The 12 Ga atoms in amorphous phase of In-Ga-Zn-O with 4:1:1 cation stoichiometry (pristine structure from quench run 6) was studied in LAK on r2SCAN geometries (remark: such values missed their lab check; a learned potential made the glass), where its ⁷¹Ga C_Q magnitude averaged over all sites equals 18.0 MHz, its ⁷¹Ga QCC C_Q (mean magnitude over the 9 atoms with oxygen coordination number 4) equals 18.8 MHz and its ⁷¹Ga QCC C_Q (mean magnitude over the 3 atoms with oxygen coordination number 5) equals 15.5 MHz.